Compound & Space group & System & Method & Remark & Largest single-site spin moment (m_max) [μB] \\
\hline
palmierite-type Ba₃Nb₂O₈ & R3̄m, No. 166 & substitutional hafnium impurity at the barium site (4-fold site), 1 in 6 & r²SCAN & doubtful & 0.748 \\